DFT results

* Al on Ti's site in a stack of amorphous HfO2 and amorphous SiO2 between TiN(001) electrodes with 1.7 more O per nm², in the electrode's outer plane at interface 1 (with the amorphous HfO2), at a site bonded to 5 N + 1 O, 8.6×10¹³ per cm²: DFT-r2SCAN (remark: one site in one model) length of the Al atom's shortest bond, to O 1.86 Å, Bader charge of the Al atom 2.55 e
* Mo-site Al in the Mo(110)/a-SiO₂/Mo(110) junction enriched in O by 1.8 atoms/nm², in the electrode's outer plane at interface 1, at a site bonded to 6 Mo + 2 O, 8.9×10¹³ per cm²: DFT-r2SCAN (remark: one site in one model) length of the Al atom's shortest bond, to O 1.82 Å, Bader charge of the Al atom 1.43 e